DFT results

Formula; Space group; Functional; Result
cubic perovskite BaMoO3; -; HSE12s; lowest optical phonon at the zone centre (negative if imaginary) 149.7 cm⁻¹
V4MoC4; No. 87; HSE06; lowest optical phonon at the zone centre (negative if imaginary) 123.2 cm⁻¹
TiPdCu; No. 107; r2SCAN; "density of states within about 0.2 eV of the Fermi level 0.521 states/eV per atom; mean Fermi velocity 3.326 10⁵ m/s; Drude plasma energy (mean over directions) 3.688 eV; Drude plasma energy (in the basal plane) 3.917 eV; Drude plasma energy (along c) 3.181 eV; resistivity times mean free path, ρλ (mean over directions) 14.81 10⁻¹⁶ Ω m²"
BaSr2CaSe4; P2/m; AM05; volume 30.6 Å³ per atom